1. AlN in P63mc, P substituting for N at a c-type threading screw dislocation (TSD), Burgers vector [0001], line along [0001], lowest core structure found, one defect per 10.0 Å of line: r2SCAN meta-GGA (remark: this method missed its lab check in Si; the core shifts or is rebuilt, so it depends on the defects' spacing) dislocation binding energy for a Fermi level 1.18 eV above the valence band maximum, positive if attractive 6.07 eV, dislocation binding energy for a Fermi level 3.33 eV above the valence band maximum, positive if attractive 4.43 eV